PBE0-D3(BJ)/SMD//B3LYP-D4 gives the aqueous cleavage of the Ge-H bond of GeH3-H by water (helped by H3PO4) (3 further explicit waters, etchant at 1 mol/L, direct path with no adduct) (remark: this method missed its lab check; the change with temperature is unreliable; ωB97M-V's barriers for Ge and SiGe are far above those from measured etch rates) a decadic logarithm of the Eyring–Polanyi rate per bond in s⁻¹ at 80 °C with etchant at 1 mol dm⁻³ of -11.3 and a decadic logarithm of the Eyring–Polanyi rate per bond in s⁻¹ at 160 °C with etchant at 1 mol dm⁻³ of -8.1.
r2SCAN-D4/SMD//B3LYP-D4 gives Si–N bond cleavage by H3PO4 together with H3O⁺ in the silicon nitride cluster model SiF3-NHSiH3 in aqueous solution (1 M pre-complexed etchant, +3 explicit H2O, associative route) (remark: this method missed its lab check; the change with temperature is unreliable; ωB97M-V's Si-N barriers are far below those from measured etch rates) a common logarithm of the transition-state theory (TST) rate per bond per second with 1 molar pre-associated etchant at 160 °C of 5.3.
ωB97M-V/C-PCM//B3LYP-D4 predicts that the aqueous cleavage of the Si-C bond of SiF3-CH2OH (a cluster model of a low-k film, as made or after a plasma) by acid hydrolysis with H3O⁺ (3 further explicit waters, etchant at 1 mol/L, associative path) (remark: this method missed its lab check; the change with temperature is unreliable; probably too high, as the hydronium must stay beside the bond) has a decadic logarithm of the Eyring–Polanyi rate per bond in s⁻¹ at 80 °C with etchant at 1 mol dm⁻³ of -16.3 and a decadic logarithm of the Eyring–Polanyi rate per bond in s⁻¹ at 160 °C with etchant at 1 mol dm⁻³ of -13.0.
LC-ωPBE-D3(BJ)/SMD//B3LYP-D4 gives the aqueous oxidation of the Si-Si bond of SiH(OSiH3)(SiH3)-SiH3 (a cluster model of silicon's native oxide) by ClO⁻ (3 further explicit waters, etchant at 1 mol/L, one-step oxidation) (remark: this method missed its lab check; the change with temperature is unreliable; only the oxidant's O transfer was searched, and its Cl transfer may be much faster) a decadic logarithm of the Eyring–Polanyi rate per bond in s⁻¹ at 80 °C with etchant at 1 mol dm⁻³ of 3.5.
LC-ωPBE-D3(BJ)/SMD//B3LYP-D4 predicts that water attack on cluster-modeled SiCN (SiF3-NHCH3) with Si-N bond rupture in aqueous solution (pure water, 3 explicit water molecules added, via the associative pathway) (remark: this method missed its lab check; the change with temperature is unreliable; ωB97M-V's Si-N barriers are far below those from measured etch rates) has a log10 of the pseudo-first-order Eyring rate constant per bond in s⁻¹ at 80 °C in pure water of 4.9 and a log10 of the pseudo-first-order Eyring rate constant per bond in s⁻¹ at 160 °C in pure water of 6.4.
PBE0-D3(BJ)/SMD//B3LYP-D4 predicts that the aqueous cleavage of the Si-Si bond of SiHF-Si on an edge of a ten-atom cage cut from silicon and capped with H, as on a (100) face (a cluster model of silicon) by acid hydrolysis with H3O⁺ (3 additional explicit water molecules, 1 M etchant, associative mechanism) (remark: this method missed its lab check; the change with temperature is unreliable; probably too high, as the hydronium must stay beside the bond) has a decadic logarithm of the Eyring–Polanyi rate per bond in s⁻¹ at 80 °C with etchant at 1 mol dm⁻³ of -11.2 and a decadic logarithm of the Eyring–Polanyi rate per bond in s⁻¹ at 160 °C with etchant at 1 mol dm⁻³ of -8.8.
ωB97M-V/C-PCM//B3LYP-D4 gives the aqueous cleavage of the Si-O bond of Si(OH)3-OAl(OH)3⁻ (a cluster model of a silicate of Al) by HF with H3O⁺ (1 M pre-complexed etchant, +3 explicit H2O, associative route) (remark: this method missed its lab check; the metal has fewer neighbors than in many solids, so may react far more easily than its film; the metal may hold too few waters; forms with a further bridge, which can be much lower, were left out) a common logarithm of the transition-state theory (TST) rate per bond per second with 1 molar pre-associated etchant at 25 °C of 2.5.
LC-ωPBE-D3(BJ)/SMD//B3LYP-D4 predicts that NH2O⁻-induced Si–Si bond breaking in water at a Si(OH)-Si vertex of the H-passivated Si10 cage mimicking Si(111) (3 additional explicit water molecules, 1 M etchant, associative mechanism) (remark: this method missed its lab check; the change with temperature is unreliable) has a decadic logarithm of the Eyring–Polanyi rate per bond in s⁻¹ at 80 °C with etchant at 1 mol dm⁻³ of 3.8.
DLPNO-CCSD(T)/CBS//B3LYP-D4 plus ωB97M-V/SMD solvation gives the aqueous cleavage of the Si-N bond of Si(NH2)2(OH)-NHSiH3 (a cluster model of silicon nitride) by HF (1 further explicit water, etchant at 1 mol/L, associative path) (remark: this method missed its lab check; the change with temperature is unreliable; probably overstates the barrier, as another protonated group would leave first; ωB97M-V's Si-N barriers are far below those from measured etch rates) a decadic logarithm of the Eyring–Polanyi rate per bond in s⁻¹ at 80 °C with etchant at 1 mol dm⁻³ of 1.1.
PBE0-D3(BJ)/SMD//B3LYP-D4 predicts that Si–O bond cleavage in Si(OH)3-OSn(OH)3 (tin silicate cluster model) by H3PO4 in aqueous solution (3 additional explicit water molecules, 1 M etchant, associative mechanism) (remark: this method missed its lab check; the metal has fewer neighbors than in many solids, so may react far more easily than its film; the metal may hold too few waters; forms with a further bridge, which can be much lower, were left out) has a decadic logarithm of the Eyring–Polanyi rate per bond in s⁻¹ at 25 °C with etchant at 1 mol dm⁻³ of 2.6.
LC-ωPBE-D3(BJ)/SMD//B3LYP-D4 gives the aqueous cleavage of the Si-P bond of SiH2(OH)-PH2 (a cluster model of phosphorus-doped silicon) by water (helped by NH3) (3 additional explicit water molecules, 1 M etchant, associative mechanism) (remark: this method missed its lab check; the change with temperature is unreliable) a decadic logarithm of the Eyring–Polanyi rate per bond in s⁻¹ at 80 °C with etchant at 1 mol dm⁻³ of 4.0.
r2SCAN-D4/SMD//B3LYP-D4 predicts that the GeH(SiH3)(OH)-SiH3 + OH⁻ + N(CH3)4⁺ reaction (aqueous, Ge-Si cleavage, SiGe cluster model) (1 M pre-complexed etchant, +3 explicit H2O, direct reaction, no adduct formed) (remark: this method missed its lab check; the change with temperature is unreliable; ωB97M-V's barriers for Ge and SiGe are far above those from measured etch rates) has a common logarithm of the transition-state theory (TST) rate per bond per second with 1 molar pre-associated etchant at 80 °C of -1.8.
PBE0-D3(BJ)/SMD//B3LYP-D4 predicts that Si-Si bond cleavage in SiH(OSiH3)(SiH3)-SiH3 (a cluster model of the native oxide on silicon) by HF2⁻ in aqueous solution (3 additional explicit water molecules, 1 M etchant, associative mechanism) (remark: this method missed its lab check; the change with temperature is unreliable) has a decadic logarithm of the Eyring–Polanyi rate per bond in s⁻¹ at 80 °C with etchant at 1 mol dm⁻³ of -0.6.
PBE0-D3(BJ)/SMD//B3LYP-D4 predicts that the aqueous cleavage of the Si-N bond of Si(OSiH3)(NH2)2-NHSiH3 (a cluster model of silicon oxynitride) by HF with H3PO4 (3 further explicit waters, etchant at 1 mol/L, its parts already together, associative path) (remark: this method missed its lab check; the change with temperature is unreliable; probably overstates the barrier, as another protonated group would leave first; another of the molecules may react from a side branch more easily; ωB97M-V's Si-N barriers are far below those from measured etch rates) has a common logarithm of the transition-state theory (TST) rate per bond per second with 1 molar pre-associated etchant at 80 °C of 1.1 and a common logarithm of the transition-state theory (TST) rate per bond per second with 1 molar pre-associated etchant at 160 °C of 3.5.
r2SCAN-D4/SMD//B3LYP-D4 predicts that the aqueous cleavage of the Si-Si bond of SiF3-SiH3 (a cluster model of silicon) by HF2⁻ with NH4⁺ (3 further explicit waters, etchant at 1 mol/L, its parts already together, associative path) (remark: this method missed its lab check; the change with temperature is unreliable) has a common logarithm of the transition-state theory (TST) rate per bond per second with 1 molar pre-associated etchant at 80 °C of 4.9.
r2SCAN-D4/SMD//B3LYP-D4 gives F⁻ attack on SiH(SiH3)F–H (molecular model of silicon) in water with rupture of the Si–H bond (3 additional explicit water molecules, 1 M etchant, associative mechanism) (remark: this method missed its lab check; the change with temperature is unreliable) a decadic logarithm of the Eyring–Polanyi rate per bond in s⁻¹ at 80 °C with etchant at 1 mol dm⁻³ of 1.0.